## Mg$_{2}$ScPd$_{3}$ (P4/mmm, #123), +1.5% uniaxial strain along [110]
DFT (r2SCAN) results
V/N: 16.6 A^3/atom

## ordered Mg$_{0.2}$Zn$_{0.8}$S$_{0.2}$Se$_{0.8}$ (R3m, #160)
DFT (LDA) results
V/N: 21.7 A^3/atom